Ca2Hf7O16 (R-3), (01-12) surface, ending in O over O and Hf / r²SCAN / filled surface states above valence top 0.43 eV / empty surface states below conduction bottom 0.49 eV / tensile surface stress averaged over directions 0.6 N/m
AlNbO4 (P2/c), (111) surface, ending in O over O and O / r²SCAN / filled surface states above valence top 0.25 eV / tensile surface stress averaged over directions 3.0 N/m
nickel trifluoride (R$\bar{3}$), (10$\bar{1}$1) surface plane, top layer half a plane of Ni, then F / r²SCAN+U (remark: The electron affinity lies outside the usual range, so it may be wrong) / filled surface states above valence top 0.68 eV / tensile surface stress averaged over directions 0.0 N/m
rubidium tetracyanoplatinate (Imma), (001) surface plane, top layer 2 N, then half a plane of Rb and 2 C / r²SCAN / filled surface states above valence top 0.55 eV / tensile surface stress averaged over directions 0.3 N/m
BaBi6O4(PO4)4 (P-1), (010) surface, ending in half a plane of O over half a plane of O, P, half a plane of O and O / r²SCAN / filled surface states above valence top 1.00 eV / tensile surface stress averaged over directions 0.6 N/m
Ba$_{2}$WO$_{3}$F$_{4}$ (Cc), (010) surface plane, top layer BaO, then F / r²SCAN / filled surface states above valence top 0.36 eV / tensile surface stress averaged over directions 0.4 N/m
xenotime-type scandium arsenate, (101) surface plane, top layer Sc, then 2 O / r²SCAN / filled surface states above valence top 0.51 eV / tensile surface stress averaged over directions 0.3 N/m
ordered Zr$_{0.5}$Ti$_{0.5}$O$_{2}$ (P2/c), (10$\bar{1}$) surface plane, top layer O, then ZrTiO$_{2}$ / r²SCAN / filled surface states above valence top 0.54 eV / tensile surface stress averaged over directions 1.6 N/m
magnesium pyroborate (P$\bar{1}$), (10$\bar{2}$) surface plane, top layer O, then O and Mg$_{2}$B$_{2}$O / r²SCAN / filled surface states above valence top 0.68 eV / empty surface states below conduction bottom 0.39 eV / tensile surface stress averaged over directions 0.9 N/m
SrYAgTe3 (Cmcm), (010) surface, ending in Sr over 2 Te / r²SCAN+rVV10 / filled surface states above valence top 0.15 eV / tensile surface stress averaged over directions -0.5 N/m
Ag5SiO4 (Pnnm), (110) surface, ending in 2 O (out of Ag2O2) over 2 Ag (out of Ag2O2) and Si / r²SCAN / filled surface states above valence top 0.32 eV / tensile surface stress averaged over directions 0.7 N/m
sodium orthothioborate (C2/c), (11$\bar{1}$) surface plane, top layer S, then Na / r²SCAN / filled surface states above valence top 0.24 eV / tensile surface stress averaged over directions 0.0 N/m